PBE run on Ga2AlP3 (P3m1), +3.6% shear strain between [11-20] and [1-100] finished: mean nearest-neighbour distance = 2.369 angstrom, minimum first-shell coordination distance d_min of Al = 2.367 angstrom, maximum distance from Al to its first-shell neighbors = 2.395 angstrom
r2SCAN+rVV10 run on hexagonal MoZrS4 (No. 187), constrained to the ZrMoSe4 lattice finished: mean nearest-neighbour distance = 2.533 angstrom, average distance from the S site to its 3 nearest neighbors = 2.533 angstrom
r2SCAN run on Ge3C (C2/m), +2% biaxial strain in the (010) plane, other dimensions held finished: mean nearest-neighbour distance = 1.961 angstrom, minimum first-shell coordination distance d_min of Ge = 2.055 angstrom, maximum distance from Ge to its first-shell neighbors = 2.183 angstrom
PBE run on monoclinic GaAlNSb (No. 7), +1.5% strain along [001], no Poisson relaxation finished: mean nearest-neighbour distance = 2.123 angstrom, minimum first-shell coordination distance d_min of N = 1.907 angstrom, maximum distance from N to its first-shell neighbors = 2.187 angstrom
PBEsol run on orthorhombic NiYKO3 (No. 44), constrained to the KYPdO3 lattice finished: mean nearest-neighbour distance = 2.087 angstrom, average distance from the Ni site to its 4 nearest neighbors = 1.963 angstrom
PBE run on tetragonal hafnium germanate (No. 119), constrained to the HfTiO4 lattice finished: mean nearest-neighbour distance = 1.963 angstrom, average distance from the Ge site to its 6 nearest neighbors = 1.967 angstrom
PBEsol run on rhombohedral Ni7La2 (No. 166), under biaxial strain of +2% in the (0001) plane, other dimensions fixed finished: mean nearest-neighbour distance = 2.551 angstrom, minimum first-shell coordination distance d_min of Ni = 2.441 angstrom, maximum distance from Ni to its first-shell neighbors = 2.876 angstrom
PBE+D3(BJ) run on In8Se7S (P3m1), +1.5% shear strain between [11-20] and [0001] finished: mean nearest-neighbour distance = 2.645 angstrom, minimum first-shell coordination distance d_min of S = 2.568 angstrom, maximum distance from S to its first-shell neighbors = 2.569 angstrom
PBEsol run on MnP-type nickel monogermanide, sheared by +4.5% between the [001] and [100] axes finished: mean nearest-neighbour distance = 2.325 angstrom, minimum first-shell coordination distance d_min of Ge = 2.291 angstrom, maximum distance from Ge to its first-shell neighbors = 2.541 angstrom
PBEsol run on indium(II) sulfide, nanosheet, +0.8% in-plane uniaxial strain perpendicular to the shortest lattice vector finished: mean nearest-neighbour distance = 2.518 angstrom, vertical distance between the top and bottom atoms = 5.145 angstrom, minimum first-shell coordination distance d_min of S = 2.518 angstrom, maximum distance from S to its first-shell neighbors = 2.523 angstrom, lateral strain ε_lat (in-plane) = -0.231 %
PBEsol run on monoclinic NiTi3Si4 (No. 6), under biaxial strain of +2% in the (001) plane, other dimensions fixed finished: mean nearest-neighbour distance = 2.464 angstrom, minimum first-shell coordination distance d_min of Ti = 2.536 angstrom, maximum distance from Ti to its first-shell neighbors = 2.888 angstrom
PBEsol run on monoclinic AlSbP2Br2 (No. 10), constrained to the AlSbP2Cl2 lattice finished: mean nearest-neighbour distance = 2.402 angstrom, average distance from the Br site to its 4 nearest neighbors = 2.754 angstrom